Crystal; Symmetry; Case; Method; Result
MoP; No. 156; lutetium at the molybdenum position, substituted fraction x = 1/18; HSE; density of states within about 0.4 eV of the Fermi level 0.320 states/eV per atom
Ir3Rh5Co8; No. 156; copper at the cobalt position (site 8 of 8), 12.5% Cu doping; rev-vdW-DF2; "density of states within about 0.4 eV of the Fermi level 1.188 states/eV per atom; spin polarisation near the Fermi level -20.49 %; net spin moment of the cell 13.03 μB; largest spin moment on one atom 1.764 μB"